Calculated properties

Crystal	Symmetry	Theory	Average volume per atom [A^3/atom]
BaCu₂TiS₄	P2₁/c, no. 14	r2SCAN+rVV10	21.7
TcTe₇S₄O₂₇F	P1, no. 1	r2SCAN+rVV10	14.2
keutschite (AgCu₂AsS₄)	-	HSE06+D3	18.8
AgCu4O5	I4/m	r2SCAN+rVV10	10.6